Nb_i in hexagonal vanadium aluminum carbide V2AlC (P6_3/mmc) was studied in r²SCAN (remark: not checked against measurements; it pushes an atom of V off its site), where its solution energy (against bulk Nb) equals 4.21 eV. Within RPBE, diffusion of the pair of substitutional Cl and a vacancy on Si sites along the coincidence interface of tetragonal MoSi2(110) with N-terminated TiN(111) (matched at 4:9 surface cells, rotated by 0.1°, TiN strained by 0.9% and 0.6%) (remark: the same calculation in r2SCAN missed its lab check; an idealized interface) is found to have a migration barrier (along [-111]) of 2.31 eV, a migration barrier (in the plane, perpendicular to [-111]) of 2.31 eV, a migration barrier in the easiest direction minus the bulk's of 0.94 eV and a migration barrier in the easiest direction minus the bulk's, plus the segregation energy of -1.93 eV. near-interface P_In in an Al2O3/InP(001) stack with an In-terminated InP surface (0.9 Å into the InP from interface 1, the upper cation-terminated (001) face of InP against Al2O3, at a site bonded to 2 O + 2 P) was studied in TASK (remark: one site in one model; a metastable level in HSE06; a charge may be bound only by the small cell; the same calculation in HSE06 missed its lab check), where its transition level above valence band of InP (+2/+1) equals 1.48 eV. An O atom (bonded to 1 In, 1 Ga and 1 Zn; to 1 In, 1 Ga and 2 Zn without the defect; 1.48 Å from the defect) at interstitial H (charge -1; as a hydroxyl; nearest metals Ga at 2.3 Å, Ga at 2.4 Å, In at 2.8 Å, In at 2.8 Å and Zn at 2.9 Å) in amorphous In-Ga-Zn oxide (In:Ga:Zn = 1:1:2) was studied in r²SCAN (remark: not checked against measurements; a learned potential made the glass; it may ionize in a larger cell; metals trap two of the electrons, and in HSE06 such forms are almost never as stable as charge +1; includes a lasting rearrangement of the glass; without the cell's charged background, about 0.2 eV higher per unit of positive charge; with the core hole its sign may differ), where its initial-state O 1s binding-energy shift (relative to its element's mean in the defect-free film) equals 0.06 eV and its initial-state O 1s binding-energy shift (relative to the same atom without the defect) equals -0.24 eV.